{"formula": "4H-SiC", "case": "native C interstitial (C_i), 4H polytype, charge +1, spin 1/2, about C1 symmetry, nucleus: Si with 4 C at 1.83 to 1.87 Å, 1.83 Å from the atom with the most spin", "xc": "HSE06", "remark": "the isotropic part lacks core polarization", "Si-29 contact hyperfine constant [MHz]": -17.0, "anisotropic ²⁹Si hyperfine constant b (A∥ = a + 2b) [MHz]": -2.41}
{"formula": "Si-I", "case": "Ta on a lattice site (TaSi), charge 0, spin 1/2, about D2d symmetry, nucleus: Si with 4 Si at 2.35 to 2.36 Å, 3.88 Å from the atom with the most spin, mean of 4 alike", "xc": "HSE06", "remark": "the isotropic part lacks core polarization", "Si-29 contact hyperfine constant [MHz]": -1.19, "anisotropic ²⁹Si hyperfine constant b (A∥ = a + 2b) [MHz]": 0.11}
{"formula": "quartz (SiO2)", "sg": "P3_221", "case": "C atom occupying an O lattice site (CO), charge 0, spin 1, about C1 symmetry, nucleus: Si with 3 O at 1.61 to 1.62 Å and 1 C at 1.79 Å, 1.79 Å from the atom with the most spin, the higher in isotropic coupling's size of 2 such", "xc": "DD-PBE0 on HSE06 geometries", "remark": "the isotropic part lacks core polarization", "Si-29 contact hyperfine constant [MHz]": 34.8, "anisotropic ²⁹Si hyperfine constant b (A∥ = a + 2b) [MHz]": 1.92}
{"formula": "Si2N2O", "sg": "Cmc21", "case": "vacancy of O next to a vacancy of O, charge -1, spin 1/2, about Cs symmetry, nucleus: Si with 1 O at 1.64 Å and 3 N at 1.72 to 1.74 Å, 3.07 Å from the atom with the most spin, mean of 2 alike", "xc": "r²SCAN on HSE06 geometries", "remark": "the isotropic part lacks core polarization", "Si-29 contact hyperfine constant [MHz]": -14.9, "anisotropic ²⁹Si hyperfine constant b (A∥ = a + 2b) [MHz]": -0.67}